Simulation summary

With PBEsol, we obtain for Ca and Si co-doped wurtzite GaN (16.7% and 16.7% of cation sites, respectively) ((0001) film at +2% biaxial strain, one quasi-random Ga32Ca8Si8N48 cell) (remark: not checked against measurements) a lattice constant a of 3.302 Å and a lattice constant c of 5.138 Å.
With HSE06-D3(BJ)//r2SCAN+rVV10, we obtain for the etch step (*N)2(*NH)ZrF + H2O(g) → (*N)2ZrF(OH)···*NH2 (H2O adding across the Zr-N back bond (to *NH); Zr in place of the reacting Si atom; the site also has a dative bond to *NH) on β-Si<sub>3</sub>N<sub>4</sub>(0001) surface with 6.0 NH<sub>2</sub> groups and 6.0 NH groups per nm² (1.50 nm² cell) (remark: not checked against measurements) an adsorption energy before reaction (negative if bound) of -0.67 eV and a reaction energy (from the separated reactants to the product) of -0.98 eV.
With harmonic transition-state theory on rev-vdW-DF2, we obtain for CCHCHCHC* dissociation into CHCHCHC* and C* on the Si-terminated Mo<sub>3</sub>Si(110) surface (remark: this method missed its lab check on barriers; the barrier may be too low, as DFT didn't follow the whole path) a log10 of the forward rate constant in s⁻¹ (200 °C) of -2.7, a log10 of the forward rate constant in s⁻¹ (300 °C) of 0.1, a log10 of the forward rate constant in s⁻¹ (400 °C) of 2.0 and a log10 of the backward rate constant in s⁻¹ (300 °C, per site at unit coverages) of 6.1.
With rev-vdW-DF2//r2SCAN+rVV10, we obtain for the removal of one surface atom as SiI2(g) on Si(100)-(2×1) passivated with one H per dimer atom, in which 5.1 H/nm² have been swapped for I (1.18 nm² cell) (remark: not checked against measurements; an upper bound) a removal energy (at the easiest site found, with any ligands taken from the surface) of 5.06 eV.
Calculations on an O atom (bonded to 3 Ga at 1.83 to 1.89 Å) in a-Ga-Zn-O (cation ratio Ga:Zn = 5:1) (defect-free, quenched sample 1) with HSE06 on r2SCAN geometries (remark: such values missed their lab check; a learned potential made the glass) yield a quadrupole coupling C_Q of ¹⁷O of 4.93 MHz.
Calculations on an O atom (bonded to 4 In; 2.95 Å from the defect) at interstitial H (charge +1; as a hydroxyl; nearest metals In at 2.5 Å, In at 2.6 Å, In at 2.6 Å, In at 2.9 Å and In at 3.1 Å) in amorphous In-Ga-Zn oxide (In:Ga:Zn = 10:1:1) with r2SCAN (remark: such values missed their lab check; a learned potential made the glass) yield a quadrupole coupling C_Q of ¹⁷O of -2.38 MHz and a field-gradient asymmetry η of 0.68.
Calculations on a B atom (in BCl2; bonded to 2 Cl, and to 3 Mo of the surface) of the adsorbed product of the step BCl3 → BCl2* + Cl* on adsorbate-free Mo(110) (coverage 0.89 per nm²) with PBEsol ΔSCF on r2SCAN+rVV10 geometries (remark: not checked against measurements; the product may have lower forms) yield a core-level B 1s binding-energy shift (relative to B bonded to 3 Cl in gaseous BCl3, after adding the adsorbate-free surface's work function) of -5.20 eV.
Calculations on gaseous WH2Cl (name: chlorodihydridotungsten) with CCSD(T)//ωB97X-D3(BJ) (remark: not checked against measurements) yield a vertical ionization energy of 8.56 eV, an adiabatic ionization energy of 8.43 eV, a vertical electron affinity of 1.14 eV, an adiabatic electron affinity of 1.61 eV and an anion vertical detachment energy of 2.12 eV.
Calculations on one Mg atom on free-standing pristine monolayer 1H-MoSe2 with r2SCAN+rVV10 (remark: this method missed its lab check) yield a binding energy (at its deepest site, against the free atom, positive if bound) of 0.43 eV and an energy relative to bulk Mg (at its deepest site) of 1.38 eV.
With transition-state theory on optB88-vdW//r2SCAN+rVV10, we obtain for the reaction O-H* + RuCp2 → O-Ru(C5H5)* + CpH (RuCp2 = bis(cyclopentadienyl)ruthenium) on native cobalt oxide, modelled as wurtzite CoO(0001) with 5.7 bridging OH/nm² (1.40 nm² cell, gas at 10 Pa) (remark: r2SCAN+rVV10 missed its lab check on sticking probabilities; this method nearly closes the oxide's gap; with estimated vibrations) a log10 of the rate constant of the reaction from the adsorbed state in s⁻¹ (250 °C) of -2.0.
With r2SCAN + a Boltzmann size-effect model, we obtain for LaNi<sub>2</sub>Si (R-3m, No. 166) ((10-11) top surface, current in that plane and perpendicular to [-12-10], single crystal with fully diffuse surfaces) (remark: not checked against measurements; its bulk resistivity comes from a calculation that missed its lab check) a thin-film resistivity at 295 K (5 nm thick) of 74.0 μΩ cm, a thin-film resistivity at 295 K (10 nm thick) of 59.2 μΩ cm and a thin-film resistivity at 295 K (20 nm thick) of 51.5 μΩ cm.
Calculations on the band of the rock of CH3 bonded to N (the highest in wavenumber of 3 such; 3 modes per cell) at the reacting site after the step N-H* + Hf(NMe2)4 → N-Hf(NMe2)3* + HNMe2 on AlN(10-10) with all Al on-top sites singly occupied by NH<sub>2</sub> and all N on-top sites by H (0.9 nm² cell) with PBEsol (remark: the product may have lower forms) yield a harmonic wavenumber (intensity-weighted mean) of 1213 cm-1.
With rev-vdW-DF2, we obtain for a single Sb_Ir defect on a site 0.7 Å under the stepped (211) surface of Ir (Sb relaxes off the site) (remark: metastable, as the impurity lies lower away from the site) a height of Sb above the clean surface's top atoms of 0.32 Å, a displacement of Sb from the lattice site of 1.12 Å, a distance from Sb to the nearest Ir of 2.82 Å, a Bader charge of Sb of 0.61 e and a largest displacement of a host atom of 0.13 Å.
With ωB97M-V/SMD//B3LYP-D4, we obtain for the aqueous cleavage of the Ge-Si bond of Ge(SiH3)2F-SiH3 (a cluster model of SiGe) by OH⁻ (3 further explicit waters, etchant at 1 mol/L, associative path) (remark: this method missed its lab check) an electronic energy of the reactant complex relative to the separated reactants of -41.4 kJ/mol, an electronic energy of the first transition state relative to the separated reactants (Ge-O forms and 2 H transfers) of -31.0 kJ/mol, an electronic energy of the first intermediate relative to the separated reactants (adduct) of -81.6 kJ/mol, an electronic energy of the second transition state relative to the separated reactants (Ge-Si breaks) of 42.6 kJ/mol, an electronic energy of the second intermediate relative to the separated reactants (with the bond broken and a new group on the center) of 8.9 kJ/mol and an electronic energy of the third transition state relative to the separated reactants (H transfer) of 35.4 kJ/mol.
With r2SCAN on r2SCAN+rVV10 geometries, we obtain for a proton bound to oxygen at the 180-degree domain wall on (010) in polar orthorhombic (Pca21) ZrO<sub>2</sub> (with the tetragonal pattern reversed and the polar layers in register, which is locally Pbca, charge +1, defect at (0.25, 0.75, 0.25) of the non-polar parent's cell, 3-fold O site, one defect per 54 Å² of wall, wall moving with oxygen crossing the cation plane) (remark: not checked against measurements) a barrier for the same area of wall without the defect of 0.688 eV.
Calculations on the gas-phase dissociative electron attachment e⁻ + Nb(NEt2)3 → Nb(NEt2)2 + NEt2⁻ with r2SCAN-D4//ωB97X-D3(BJ) (remark: not checked against measurements) yield a thermochemical threshold energy at 0 K of 2.40 eV.
Calculations on an O atom (neighbours In at 2.02 Å (which has 5 O), In at 2.06 Å (6 O), In at 2.16 Å (5 O)) in a-In-Zn-O (cation ratio In:Zn = 1:1) (defect-free, quenched sample 1, 1 eV broadening, energy scale calibrated to ZnO's measured peak) with LAK with a full core hole on r2SCAN geometries (remark: such values missed their lab check; a learned potential made the glass) yield an onset of the O K-edge absorption (where the cross-section reaches 0.25 Mb) of 531.23 eV, a centroid of the O K-edge absorption (over 528 to 548 eV) of 538.12 eV, a peak energy of the O K-edge absorption (1st of 3 peaks) of 533.4 eV, a peak energy of the O K-edge absorption (2nd of 3 peaks) of 539.2 eV and a peak energy of the O K-edge absorption (3rd of 3 peaks) of 544.8 eV.
Calculations on the reaction SiN(C(CH3)(NCH(CH3)2))(CH(CH3)2)* → iPr-amd* + Si* on Ni-terminated δ-Ni2Si(100) (axes b < a < c) (iPr-amd: N,N'-diisopropylacetamidinate) with r2SCAN+rVV10//rev-vdW-DF2 (remark: the same calculation in rev-vdW-DF2 missed its lab check; the surface itself rearranges) yield an activation barrier from the adsorbed reactant of 0.98 eV.
Calculations on an In atom (neighbours O at 2.05, 2.08, 2.16, 2.19 and 2.21 Å; nearest metal In at 3.04 Å; 2.76 Å from the defect) at an O vacancy (charge +2; the missing O was bonded to 3 In; nearest metals In at 2.2 Å, In at 2.2 Å, In at 2.8 Å, In at 3.3 Å and In at 3.6 Å) in amorphous In-Zn oxide (In:Zn = 2:1) with r2SCAN ΔSCF (remark: not checked against measurements; a learned potential made the glass; includes a lasting rearrangement of the glass; without the cell's charged background, about 0.2 eV higher per unit of positive charge) yield a core-level In 3d binding-energy shift (relative to its element's mean in the defect-free film) of 0.35 eV.
With r2SCAN+rVV10, we obtain for yttrium and niobium co-doped tetragonal-phase HfO<sub>2</sub> (P42/nmc), at 3.12% and 3.12% of cation sites, respectively (stress-free, one quasi-random Hf30YNbO64 cell) a density of 10.284 g/cm³ and an effective polar phonon frequency of 154 cm-1.
With r2SCAN, we obtain for InAs (F-43m, No. 216) (in tension along [100], other stresses relaxed) (remark: on a coarse k-mesh that may miss the band edges) a band gap (at r2SCAN's highest stress) of 0.00 eV.
With r2SCAN+rVV10, we obtain for Si-doped tetragonal ZrO<sub>2</sub> (P42/nmc) with 6.25% of the cation sites substituted (clamped to the polar phase's (001) plane at -2% biaxial strain, in its own lowest orientation, one quasi-random Zr30Si2O64 cell) (remark: not checked against measurements) a calculated band gap (counting any defect levels) of 4.59 eV.
With r2SCAN-D4//PBE0-D3(BJ), we obtain for the gas-phase reaction Nb(vinyl)F4 → NbF4 + vinyl (remark: not checked against measurements) a bond dissociation enthalpy at 298 K of 264.7 kJ/mol.
With PBE0-D3(BJ)//ωB97X-D3(BJ), we obtain for the gas-phase dissociative electron attachment e⁻ + Rh(hfac)(CO)2 → Rh(hfac)(CO)⁻ + CO (hfac: hexafluoroacetylacetonato) (remark: not checked against measurements) a thermochemical threshold energy at 0 K of -0.03 eV.
With r2SCAN, we obtain for an O atom (neighbours In at 2.05 Å (which has 3 O), In at 2.14 Å (5 O), In at 2.18 Å (6 O); 3.24 Å from the defect) at an O vacancy (charge +1; the missing O was bonded to 2 In and 2 Zn; nearest metals In at 1.9 Å, Zn at 2.1 Å, In at 2.4 Å, Zn at 2.5 Å and Zn at 3.5 Å) in amorphous phase of In-Ga-Zn-O with 2:1:3 cation stoichiometry (remark: not checked against measurements; a learned potential made the glass; this form is never the stable one in HSE06) an isotropic ¹⁷O hyperfine coupling of -37.0 MHz, a principal ¹⁷O hyperfine value (smallest in size) of -25.9 MHz, a principal ¹⁷O hyperfine value (middle in size) of -26.1 MHz and a principal ¹⁷O hyperfine value (largest in size) of -59.0 MHz.
With HSE06-D3(BJ)//r2SCAN+rVV10 with a ωB97M-V cluster correction, we obtain for the etch step (*O)3Hf(OH) + HF(g) → (*O)3HfF + H2O(g) (HF replacing OH; Hf in place of the reacting Si atom) on SiO<sub>2</sub>(101) surface in the α-cristobalite phase with a silanol number of 4.9 OH/nm² (single silanols) (1.63 nm² cell) (remark: r2SCAN+rVV10 missed its lab check on barriers; a barrierless path may exist; a higher saddle may lie on the way; the saddle covers only a later part of the step; the saddle covers only part of the step) a reverse barrier (from the adsorbed products) of 0.05 eV.
Calculations on a random distribution of Si on the Cu sublattice of Cu (Fm-3m, No. 225) (12.0 per 100 lattice sites) with PBEsol yield a typical distance from Si to the nearest Si of 2.72 Å, a typical distance from Si to the nearest Cu of 2.46 Å and a typical distance from Cu to the nearest Cu of 2.50 Å.
Calculations on a free-standing HfO<sub>2</sub> slab (parent phase: polar orthorhombic Pca21, orientation: (101), cation layers: 8) (polar axis c, at +3% biaxial strain, with 1 × (OH⁻ added on the positive face and H⁺ added on the negative face) per 39 Å² cell) with r2SCAN+rVV10 (remark: not checked against measurements) yield a mean bond length in cation layer 1 (counted from the polarization's positive face) of 2.092 Å, a mean bond length in cation layer 2 (counted from the polarization's positive face) of 2.119 Å, a mean bond length in cation layer 3 (counted from the polarization's positive face) of 2.145 Å, a mean bond length in cation layer 4 (counted from the polarization's positive face) of 2.145 Å, a mean bond length in cation layer 5 (counted from the polarization's positive face) of 2.148 Å and a mean bond length in cation layer 6 (counted from the polarization's positive face) of 2.143 Å.
With scalar-relativistic ωB97M-V, we obtain for the isolated neutral Ru–La diatomic system (lowest electronic state found, relative to the separate atoms) (remark: not checked against measurements) an interaction energy (0.8 Å apart) of 658.2 eV, an interaction energy (0.9 Å apart) of 411.7 eV, an interaction energy (1 Å apart) of 253.3 eV, an interaction energy (1.1 Å apart) of 153.5 eV, an interaction energy (1.2 Å apart) of 91.62 eV and an interaction energy (1.3 Å apart) of 53.40 eV.
Calculations on interstitial B at the intrinsic stacking fault on (111) in Au (Fm-3m) (relative to its lowest site in the bulk) with RPBE on rescaled r2SCAN geometries (VASP) (remark: not checked against measurements) yield a site energy (0.0 Å from the fault's middle, beside 6 Au) of -0.278 eV.
With r2SCAN-D4/SMD//B3LYP-D4 with 12 explicit outer waters, we obtain for the reaction [Cu(H<sub>2</sub>O)<sub>6</sub>]²⁺ + HS⁻ ⇌ [Cu(HS)(H<sub>2</sub>O)<sub>4</sub>]⁺ + 2 H<sub>2</sub>O in aqueous solution (ligand, in any protonation state: sulfide) (remark: the same calculation in ωB97M-V/SMD missed its lab check; the method's mean absolute error on like measurements is 1.9 log units) a log10 of the binding constant at 25 °C of 9.3.
Calculations on an O atom (bonded to 1 In, 1 Ga and 2 Zn; 3.81 Å from the defect) at interstitial H (charge +1; as a hydroxyl; nearest metals Ga at 2.5 Å, Zn at 2.5 Å, Zn at 2.7 Å, Ga at 2.8 Å and Ga at 3.0 Å) in InGaZnO<sub>4</sub> (amorphous) with r2SCAN (remark: such values missed their lab check; a learned potential made the glass; includes a lasting rearrangement of the glass) yield a quadrupole coupling C_Q of ¹⁷O of 2.78 MHz and a field-gradient asymmetry η of 0.45.